Simulation summary

At the PBE level, orthorhombic FePtNi$_2$(1 1 0) surface in Pmmm, no. 47 (d$_{slab}$ = 8.5 Å) shows an E$_{vac}$ − E$_F$ of 5.09 eV.
According to PET-OMAD-S (machine-learned potential), rhombohedral ordered Mg$_{0.5}$Zn$_{0.5}$S in R3m, no. 160 has a volume of 20.8 Å^3/atom.
According to LDA, copper(1 1 0) surface (d$_{slab}$ = 8.8 Å) has an E$_{vac}$ − E$_F$ of 4.58 eV. Experimentally, the (110) surface of Cu (Fm-3m) has a work function of 4.5 eV (single crystal, (110) face, angle-resolved photoemission).
At the r²SCAN+rVV10 level, monoclinic SbGaSe$_2$S in Pm, no. 6 (remark: doubtful: it includes the strain energy of another functional's geometry) shows a formation energy of -0.43 eV/atom.